Calculated properties

| Crystal | Case | Method | Remark | Result |
|---|---|---|---|---|
| W(110) with a (2×1) array of threefold-coordinated O adatoms at a coverage of 0.5 ML | reaction Hf(NMe2)4 → C8H23HfN4* + H* (by C-H scission, on the surface's metal atoms; Hf(NMe2)4 = tetrakis(dimethylamido)hafnium) at a full inhibitor layer of butanethiol (bound by BuSH → C4H9S* + ½ H2; 5.3 per nm²), 1.70 nm² periodic slab, gas held at 10 Pa | transition-state theory on rev-vdW-DF2//r2SCAN+rVV10 | not checked against measurements; from a constrained structure, not a true saddle; with estimated vibrations | kB T² d ln k/dT for the reaction from the adsorbed state at 250 °C 4.04 eV; log10 of the forward rate constant from the adsorbed state (s⁻¹) at 250 °C -30.8; log10 of the reaction probability per impingement at T = 250 °C -46.2 |
| Si0.5Ge0.5(100)-(2×1) slab with one H adsorbed on each atom of the surface dimers | bis(ethylcyclopentadienyl)ruthenium adsorbed, 1.22 nm² supercell | optB88-vdW//r2SCAN+rVV10 | not checked against measurements; one random arrangement of the alloy | molecular adsorption energy, E(surface + molecule) − E(surface) − E(molecule) -0.85 eV |
| OH-terminated amorphous Al2O3 (7.2 OH nm⁻²) | reaction O-[C4H12NSi]* + MoO2(acac)2 → O-MoO(acac)2(O[C4H12NSi])* (MoO2(acac)2 = bis(acetylacetonato)dioxomolybdenum) at a full inhibitor layer of bis(dimethylamino)dimethylsilane (bound by SiMe2(NMe2)2 + H* → SiC4H12N* + C2H7N; 1.8 per nm²), 1.11 nm² supercell | r2SCAN+rVV10 | one patch of a glass that a learned potential made; the slab has a lower form | q_Bader of the reacting Si atom at the transition state 3.12 e; q_Bader of the reacting Mo atom at the transition state 2.74 e |
| OH-terminated amorphous HfO2 (6.7 OH nm⁻²) | Hf(NO3)4 adsorbed on a full inhibitor layer of acetylacetone (enol) (bound by Hacac + OH* → C5H7O2* + H2O; 3.3 per nm²), 1.19 nm² supercell | transition-state theory on r2SCAN+rVV10 | not checked against measurements; one patch of a glass that a learned potential made; with estimated vibrations | log10(A_des / s⁻¹) for molecular desorption at 250 °C 17.7 |
| amorphous Si3N4 with 4.3 NH2 and 4.3 NH per nm² | reaction C4H11O3Si* + H2O → Si(nBu)(OH)3 + OH* at a full inhibitor layer of butyltrihydroxysilane (bound by Si(nBu)(OH)3 + NH2* → SiC4H11O3* + NH3; 3.4 per nm²), 1.16 nm² cell, gas at 10 Pa | transition-state theory on ωB97M-V//r2SCAN+rVV10 | r2SCAN+rVV10 missed its lab check on layers' densities and losses; its edge-sharing tetrahedra may be unusually reactive; one patch of a glass that a learned potential made; the slab has a lower form | base-10 logarithm of the per-site net rate in s⁻¹ at 150 °C, assuming no competing reactions -15.8; base-10 logarithm of the per-site net rate in s⁻¹ at 250 °C, assuming no competing reactions -12.9; base-10 logarithm of the per-site net rate in s⁻¹ at 350 °C, assuming no competing reactions -10.8; base-10 logarithm of the per-site net rate in s⁻¹ at 450 °C, assuming no competing reactions -9.3 |
| bare Cu(111) | bis(acetylacetonato)dioxomolybdenum adsorbed, 1.48 nm² cell | transition-state theory on optB88-vdW//r2SCAN+rVV10 | not checked against measurements | Arrhenius activation energy Ea,des for desorption of the intact molecule, T = 250 °C 1.56 eV; log10 of the molecular desorption rate constant in s⁻¹ at 150 °C 0.6; log10 of the molecular desorption rate constant in s⁻¹ at 250 °C 4.2; log10 of the molecular desorption rate constant in s⁻¹ at 350 °C 6.6; log10 of the molecular desorption rate constant in s⁻¹ at 450 °C 8.3 |
| clean (100)-oriented TiN surface | WOCl4 adsorbed on a full inhibitor layer of butanethiol (bound by BuSH → C4H9S* + ½ H2; 5.6 per nm²), less one molecule per cell,, 1.78 nm² supercell | r2SCAN+rVV10 | it binds more strongly between the inhibitors; the adsorbed precursor is ionized, so this holds only at about one per cell; the reference layer relaxed to a lower form | shortest distance from the molecule's Cl to an inhibitor's H 2.72 Å; z-position of the precursor W relative to the top heavy atom of the undisturbed layer 1.6 Å; net Bader charge on the adsorbed molecule -0.49 e |
| clean cobalt (0001) surface | reaction Hf(NMe2)4 → C8H23HfN4* + H* (by C-H scission; Hf(NMe2)4 = tetrakis(dimethylamido)hafnium) at a full inhibitor layer of butylphosphonic acid (bound by BuPO3H2 → PC4H10O3* + ½ H2; 5.4 per nm²), 1.47 nm² periodic slab, gas held at 10 Pa | transition-state theory on r2SCAN+rVV10 | not checked against measurements; a surface atom is drawn up, over an unknown barrier; from a constrained structure, not a true saddle; the final products' energy is unknown; with estimated vibrations | base-10 logarithm of the per-site net rate in s⁻¹ at 150 °C, assuming no competing reactions -72.2; base-10 logarithm of the per-site net rate in s⁻¹ at 250 °C, assuming no competing reactions -59.4; base-10 logarithm of the per-site net rate in s⁻¹ at 350 °C, assuming no competing reactions -50.7 |
| native oxide of molybdenum, modeled as amorphous MoO3 with 4.1 OH per nm² | reaction O-H* + Ru(EtCp)2 → O-Ru(EtCp)* + EtCpH (Ru(EtCp)2 = bis(ethylcyclopentadienyl)ruthenium) at a full inhibitor layer of pyridine (bound by pyridine → C5H4N* + H*; 2.0 per nm²), less one molecule per cell,, 1.46 nm² supercell | optB88-vdW//r2SCAN+rVV10 | not checked against measurements; a structure isn't fully relaxed; from a constrained structure, not a true saddle; one patch of a glass that a learned potential made | energy of the transition state with respect to the separated reactants -0.20 eV; activation energy Ea referenced to the adsorbed state 0.97 eV; change in transition-state energy on inhibition, inhibited minus uninhibited, most favourable site on each surface 0.16 eV |
| methylated amorphous SiO2 (a model of SiOCH), with 2.8 Si-CH3 and 1.4 OH per nm² | H2 adsorbed on a full inhibitor layer of (dimethylamino)dimethyl(octyl)silane (bound by SiMe2(nOct)(NMe2) + H* → SiC10H23* + C2H7N; 0.7 per nm²), 1.45 nm² cell | transition-state theory on r2SCAN+rVV10 | this method missed its lab check on layers' densities and losses; one patch of a glass that a learned potential made; the slab may have a lower form | log10 of the molecular desorption rate constant in s⁻¹ at 350 °C 13.0; log10 of the molecular desorption rate constant in s⁻¹ at 450 °C 13.0 |
| bare cubic TaN(100), distorted | reaction MoO2Br2 → MoOBr2* + O*, 1.54 nm² supercell | r2SCAN+rVV10 | not checked against measurements; a structure isn't fully relaxed; other bonds change too; the ideal slab's distortion is peculiar to this cell; the product is barely a minimum | reaction energy with the products still adsorbed, referenced to the separated reactants -5.53 eV |
| clean (100)-oriented TiC surface | tricarbonyl(2,3-dimethylbutadiene)ruthenium adsorbed, 1.21 nm² supercell | optB88-vdW//r2SCAN+rVV10 | not checked against measurements | molecular adsorption energy, E(surface + molecule) − E(surface) − E(molecule) -1.82 eV |
| bare Pt(111) | reaction C5H14NSi* → CH2* + C4H12NSi* at a full inhibitor layer of (dimethylamino)trimethylsilane (bound by SiMe3(NMe2) → SiC5H14N* + ½ H2; 1.8 per nm²), 1.67 nm² cell | RPBE//r2SCAN+rVV10 | r2SCAN+rVV10 missed its lab check on layers' densities and losses | reaction barrier 0.85 eV |
| wurtzite CoO(0001) with 5.7 bridging OH per nm² (a model of cobalt's native oxide) | reaction O-[C6H11]* + Hf(NMe2)4 → O-Hf(NMe2)3* + [C6H11]NMe2* (Hf(NMe2)4 = tetrakis(dimethylamido)hafnium) at a full inhibitor layer of 3-hexyne (bound by hexyne + H* → C6H11*; 2.8 per nm²), 1.40 nm² cell, gas at 10 Pa | transition-state theory on HSE06-D3(BJ)//r2SCAN+rVV10 | not checked against measurements; from a constrained structure, not a true saddle; other bonds change too; the final products' energy is unknown; with estimated vibrations | base-10 logarithm of the per-site net rate in s⁻¹ at 150 °C, assuming no competing reactions -48.9; base-10 logarithm of the per-site net rate in s⁻¹ at 250 °C, assuming no competing reactions -40.6; base-10 logarithm of the per-site net rate in s⁻¹ at 350 °C, assuming no competing reactions -34.9 |
| bare W2N(001) (tetragonal, β-Mo2N-type) | MoCl5 adsorbed, 1.46 nm² periodic slab, gas held at 10 Pa | transition-state theory on r2SCAN+rVV10 | not checked against measurements; the slab has a lower form | log10(equilibrium coverage) of the molecularly adsorbed species at 250 °C, as a fraction of sites and with reactions neglected 0.0 |
| Si0.5Ge0.5(100)-(2×1) bearing one Cl on each dimer atom, paired against amorphous SiO2 with an OH coverage of 4.1 nm⁻² | initial uptake of SiH3Cl with no inhibitor, at 10 Pa precursor | transition-state theory on optB88-vdW//r2SCAN+rVV10 (no better than guessing on published processes) | r2SCAN+rVV10 missed its lab check on sticking probabilities; first steps on ideal surfaces, not a film's selectivity; one patch of a glass that a learned potential made; the limits are for a further step that takes 1 s or no time; the slab has a lower form; this approach missed its lab check on selectivity; uptake on Cl-terminated SiGe may be too low | lower bound on log10 S at 400 °C (S being the uptake rate on Cl-terminated SiGe divided by that on SiO2) -17.1; lower bound on log10 S at 500 °C (S being the uptake rate on Cl-terminated SiGe divided by that on SiO2) -16.6; lower bound on log10 S at 600 °C (S being the uptake rate on Cl-terminated SiGe divided by that on SiO2) -16.2; high end of the range of log10 uptake rate ratios for Cl-capped SiGe over SiO2 at 400 °C -4.8; high end of the range of log10 uptake rate ratios for Cl-capped SiGe over SiO2 at 500 °C -4.2; high end of the range of log10 uptake rate ratios for Cl-capped SiGe over SiO2 at 600 °C -3.7 |
| Si(110) surface with each topmost Si atom capped by one hydrogen atom | Si3H8 adsorbed, 1.25 nm² supercell | r2SCAN+rVV10 | - | d(Si_ads–H_surf), shortest 3.01 Å |
| clean (010) surface of orthorhombic NiSi (Pnma, b < a and b < c) | reaction Ru(EtCp)2 → Ru(EtCp)* + EtCp* (Ru(EtCp)2 = bis(ethylcyclopentadienyl)ruthenium), 1.13 nm² periodic slab, gas held at 10 Pa | transition-state theory on rev-vdW-DF2//r2SCAN+rVV10 | this method missed its lab check on sticking probabilities; a higher saddle may lie on the way; crowded by its periodic images; the adsorbed molecule has a nearly broken bond; the slab has a lower form | kB T² d ln k/dT for the reaction from the adsorbed state at 250 °C 0.46 eV; log10 of the forward rate constant from the adsorbed state (s⁻¹) at 250 °C 8.9 |
| clean molybdenum (110) surface | reaction MoO2Cl2 → MoO2Cl* + Cl* at a full inhibitor layer of phenylphosphonic acid (bound by PhPO3H2 → PC6H6O3* + ½ H2; 2.0 per nm²), 1.54 nm² supercell | optB88-vdW//r2SCAN+rVV10 | not checked against measurements; an unconfirmed saddle; other bonds change too | energy of the transition state with respect to the separated reactants -1.21 eV; activation energy Ea referenced to the adsorbed state 1.10 eV |
| AlN(0001), with NH2 on three in four of the top Al atoms and NH3 on the rest, carrying the product of N-H* + Ru(EtCp)(NC4H4) → N-Ru(EtCp)* + pyrrole | H2 adsorbed, 1.00 nm² cell | transition-state theory on r2SCAN+rVV10 | not checked against measurements; the polar slab has an unscreened field; the precursor's own reaction is doubtful | log10(A_des / s⁻¹) for molecular desorption at 250 °C 12.5; log10 of the molecular desorption rate constant in s⁻¹ at 150 °C 12.7; log10 of the molecular desorption rate constant in s⁻¹ at 250 °C 12.7; log10 of the molecular desorption rate constant in s⁻¹ at 350 °C 12.6; log10 of the molecular desorption rate constant in s⁻¹ at 450 °C 12.6 |
| Ge(100)-(2×1), with one H on each dimer atom | reaction Ru(EtCp)2 → Ru(EtCp)* + EtCp* (with further changes of bonds; Ru(EtCp)2 = bis(ethylcyclopentadienyl)ruthenium), 1.28 nm² cell, gas at 10 Pa | transition-state theory on HSE06-D3(BJ)//r2SCAN+rVV10 | r2SCAN+rVV10 missed its lab check on sticking probabilities; a lower path may exist; other bonds change too; with estimated vibrations | log10 of the forward rate constant from the adsorbed state (s⁻¹) at 250 °C -18.9 |
| hydroxylated hexagonal La2O3(0001) (10.0 OH/nm²) | reaction [C6H6N]* + Ru(EtCp)2 → EtCp* + [C6H6N]Ru(EtCp) (Ru(EtCp)2 = bis(ethylcyclopentadienyl)ruthenium) at a full inhibitor layer of aniline (bound by aniline + OH* → C6H6N* + H2O; 3.3 per nm²), 1.20 nm² periodic slab, gas held at 10 Pa | transition-state theory on r2SCAN+rVV10 | not checked against measurements; from a constrained structure, not a true saddle; the slab has a lower form; the surface has many forms, and lower ones may exist; with estimated vibrations | kB T² d ln k/dT for the reaction from the adsorbed state at 250 °C 5.57 eV; log10(ν / s⁻¹) of the reaction out of the adsorbed state at 250 °C 12.8; log10 of the forward rate constant from the adsorbed state (s⁻¹) at 250 °C -40.9; log10 of the reaction probability per impingement at T = 250 °C -52.7 |
| non-crystalline RuO2 skin on Ru(0001) carrying 3.8 OH groups per nm² (native oxide of ruthenium, modelled) | reaction [C4H9S]* + Ru(EtCp)2 → EtCp* + [C4H9S]Ru(EtCp) (Ru(EtCp)2 = bis(ethylcyclopentadienyl)ruthenium) at a full inhibitor layer of butanethiol (bound by BuSH + OH* → C4H9S* + H2O; 3.8 per nm²), less one molecule per cell,, 1.57 nm² supercell | rev-vdW-DF2//r2SCAN+rVV10 | not checked against measurements; from a constrained structure, not a true saddle; its electronic state is in doubt; one patch of a glass that a learned potential made; the reference layer relaxed to a lower form | energy of the transition state with respect to the separated reactants 2.11 eV; activation energy Ea referenced to the adsorbed state 2.93 eV |
| NH2/OH/NH-terminated amorphous Si2N2O (1.7, 3.4 and 3.4 groups/nm², respectively) | reaction N-H* + Hf(MeCp)2Me(OMe) → N-Hf(MeCp)2Me* + MeOH (Hf(MeCp)2Me(OMe) = methoxo(methyl)bis(methylcyclopentadienyl)hafnium), 1.18 nm² supercell | rev-vdW-DF2//r2SCAN+rVV10 | r2SCAN+rVV10 missed its lab check on barriers; its edge-sharing tetrahedra may be unusually reactive; one patch of a glass that a learned potential made; the slab has a lower form | activation energy Ea referenced to the adsorbed state 1.31 eV; energy of the transition state with respect to the separated reactants 0.27 eV |